First-principles data

Ga-site Sn with added H close to the a-Al2O3/a-InGa3Zn2O8 interface, a-InGa3Zn2O8 side of interface 1, d = 0.7 Å
functional: HISS
remark: one site in one model; not checked against measurements
binding energy with respect to atomic H (positive = exothermic binding), q = +1 → +1: 2.21 eV
binding energy with respect to atomic H (positive = exothermic binding), q = 0 → 0: 3.62 eV

an O vacancy with added H near the interface of amorphous Al2O3 on amorphous InGaZnO4, 1.5 Å into the amorphous InGaZnO4 from interface 1
functional: DFT-HSE06
remark: one site in one model; the carrier is trapped on other atoms nearby; not checked against measurements
binding energy with respect to atomic H (positive = exothermic binding), q = +1 → +1: 3.05 eV

regular Si-Si bond with added H near the interface of SiO2 on Si(001), a-SiO2 side of interface 2, d = 0.2 Å
functional: HISS
remark: one site in one model; the passivant doesn't stay bonded at the defect; not checked against measurements
H detachment energy to a free atom (electron chemical potential at the Si conduction band bottom, positive if bound): 1.39 eV

V_O with added H near the a-SiO2/a-InGaZnO4 interface, a-SiO2 side of interface 1, d = 5.6 Å
functional: DFT-HSE06
remark: one site in one model; not checked against measurements
binding energy with respect to atomic H (positive = exothermic binding), q = +1 → +1: 4.27 eV
Eb(H) at EF = EC of a-InGaZnO4 (vs. free H atom, Eb > 0 means bound): 3.44 eV